{"compound": "CdCoOS", "space_group": "P4/nmm", "system": "(100) face, 11.2 Å thick layer", "method": "LDA", "remark": "doubtful: it includes the strain energy of another functional's geometry", "surface energy [J/m2]": 1.09}
{"compound": "Ta3W4Cr", "space_group": "P4/mmm", "system": "vanadium at the W position (14-fold site), 1 of 16 replaced", "method": "r2SCAN", "substitution energy [eV]": 0.04}
{"compound": "Ta8Au", "space_group": "I4/mmm", "system": "(001) face, 6.8 Å thick layer", "method": "EAM (force field)", "surface energy [J/m2]": 2.14}
{"compound": "YAgSe2", "space_group": "P-42_1m", "method": "PBEsol", "energy of formation [eV/atom]": -1.23}
{"compound": "MgCN2", "space_group": "R-3m", "system": "(10-10) face, 7.5 Å thick layer", "method": "HSE06", "calculated band gap [eV]": 0.84}
{"compound": "In7GaSe8", "space_group": "P3m1", "system": "v_Se^{0} (site 8 of 8), 48-site supercell, all Δμ = 0 relative to the elemental phases", "method": "SCAN+rVV10", "remark": "doubtful: it includes the strain energy of another functional's geometry", "defect formation energy [eV]": 2.45}
{"compound": "Ba2LaAg6", "system": "(10-10) film, about 7 Å thick ({11-20} on the underlying hexagonal axes)", "method": "PBEsol", "calculated band gap [eV]": 0.00}
{"compound": "HfSTe", "space_group": "P-3m1", "system": "Sb_Te, 1 of 8 replaced", "method": "optB88-vdW", "density of states within about 0.4 eV of the Fermi level [states/eV per atom]": 0.295}
{"compound": "SrAu4Sn", "space_group": "F-43m", "system": "Ni_Au, 1 of 16 replaced", "method": "LDA", "remark": "doubtful: the moment doesn't fit the electron count, so bands are partly filled on this k-mesh", "net spin moment of the cell [μB]": 0.586, "largest spin moment on one atom [μB]": 0.159}
{"compound": "GdPdTl", "space_group": "P-62m", "system": "(10-10) surface, 13.3 Å film", "method": "HISS", "calculated band gap [eV]": 0.00}
{"compound": "LiMg2ScTe4", "space_group": "Fmm2", "method": "WC", "calculated band gap [eV]": 2.06}
{"compound": "chalcopyrite CuBSe2", "method": "HSE06", "lattice constant a [Å]": 5.324, "lattice constant c [Å]": 9.579, "density [g/cm³]": 5.682, "mean distance to the nearest neighbour [Å]": 2.161, "shortest distance between two atoms [Å]": 2.079}
{"compound": "WB2", "space_group": "C2/m", "method": "PBEsol", "density of states within about 0.4 eV of the Fermi level [states/eV per atom]": 0.276}
{"compound": "PbPo", "space_group": "Fm-3m", "system": "(110) surface, 11.6 Å film", "method": "r2SCAN", "electron affinity [eV]": 4.32}
{"compound": "HfPdZn4", "space_group": "P4/mmm", "system": "(101) face, 11.5 Å thick layer", "method": "PET-OMAD-S (machine-learned potential)", "surface energy [J/m2]": 1.64}
{"compound": "RbCl2F", "space_group": "Cm", "system": "O_F, 1 of 9 replaced", "method": "PBEsol", "calculated widest gap near the Fermi level [eV]": 1.639, "calculated gap between filled and empty levels [eV]": 0.416}